PBEsol gives tetragonal TiVGe (100) (space group P4/nmm) (10.6 Å thick layer) a density of states N(E) averaged over approximately E_F ± 0.2 eV of 0.909 states/eV per atom.